formula, symmetry, theory, remark, result, measured
Na2Rb2SSe, P4mm, GW (G0W0@r2SCAN), -, computed band gap 2.95 eV, -
TiAlO3, R-3, r2SCAN+D3(BJ)-ATM, -, electronic DOS in a window of about ±0.2 eV centered on the Fermi energy 0.387 states/eV per atom; spin polarisation near the Fermi level 100 %; largest local spin magnetic moment μ_spin 0.728 μB, -
1T-titanium disulphide, -, rVV10, without LO-TO splitting, highest Γ-point phonon frequency 349 cm-1, -
Ga4NAs2Sb, #82, PET-MAD-S 1.6 (machine-learned potential), -, lowest q = 0 optical phonon frequency ν_opt (minus sign if imaginary) 78.10 cm-1, -
RaAlO6I, #149, PET-MAD-S 1.6 (machine-learned potential), -, stiffness matrix element C44 46.44 GPa; Voigt-Reuss-Hill Poisson ratio ν_VRH 0.270; polycrystalline longitudinal elastic wave velocity v_l 5.219 km s⁻¹; polycrystalline transverse sound velocity 2.928 km s⁻¹; elastic-constant Debye temperature T_D 394.6 K, -
CsKLiBi, R3m, r²SCAN, -, computed minimum direct energy gap 0.311 eV, -
BaMgYWO6, #8, GGA-PBEsol, -, volume 13.1 A^3/atom, -
ordered Ge0.6Si0.4, #141, optB88-vdW, -, computed band gap 0.46 eV, "Ge0.6Si0.4 (alloy, amorphous): optical gap = 1.41 eV (film, hydrogenated alloy)"
WNi2, #71, r²SCAN, -, formation energy from the elements -0.04 eV/atom, -
YScSe2, #166, PBEsol+SOC, doubtful: it includes the strain energy of another functional's geometry, formation energy from the elements -1.75 eV/atom, -
ordered BaAs0.5P3.5, #1, evGW0@r2SCAN, -, computed band gap 1.25 eV, -
In2AsSb, R-3m, r²SCAN, without LO-TO splitting, highest Γ-point phonon frequency 126 cm-1, -